transition-state theory on HSE06-D3(BJ)//r²SCAN+rVV10 run on non-crystalline SiO2 with 4.1 surface OH groups per square nanometer, tetrakis(dimethylamido)titanium adsorbed, 10 Pa gas pressure, 1.45 nm² cell (remark: not checked against measurements; one patch of a glass that a learned potential made; the slab has a lower form) finished: log₁₀ of the equilibrium fractional surface coverage of the undissociated molecule at 250 °C, reactions excluded = -4.6
transition-state theory on HSE06-D3(BJ)//r²SCAN+rVV10 run on a-Si3N4 with 4.3 NH2/nm² and 4.3 NH/nm², Mo(CO)6 adsorbed on a full inhibitor layer of butanoic acid (bound by nPrCOOH + NH2* → C4H7O2* + NH3; 4.3 per nm²), less one molecule per cell,, 10 Pa gas pressure, 1.16 nm² cell (remark: not checked against measurements; one patch of a glass that a learned potential made; the slab has a lower form; with estimated vibrations) finished: log₁₀ of the equilibrium fractional surface coverage of the undissociated molecule at 250 °C, reactions excluded = -7.0
transition-state theory on optB88-vdW//r²SCAN+rVV10 run on bare W(110), MoCl5 adsorbed on a full inhibitor layer of isopropanol (bound by iPrOH → C3H7O* + ½ H2; 4.0 per nm²), less one molecule per cell,, 1.48 nm² cell, gas at 10 Pa (remark: not checked against measurements; its electronic state is in doubt; with estimated vibrations) finished: log₁₀ of the equilibrium fractional surface coverage of the undissociated molecule at 400 °C, reactions excluded = 0.0
transition-state theory on r²SCAN+rVV10 run on Ru(0001) (clean surface), HfCl4 adsorbed on a full inhibitor layer of pentanenitrile (bound by BuCN → C5H8N* + ½ H2; 2.5 per nm²), 10 Pa gas pressure, 1.57 nm² cell (remark: not checked against measurements; the inhibitors move aside, over an unknown barrier; with estimated vibrations) finished: log₁₀ of the equilibrium fractional surface coverage of the undissociated molecule at 250 °C, reactions excluded = 0.0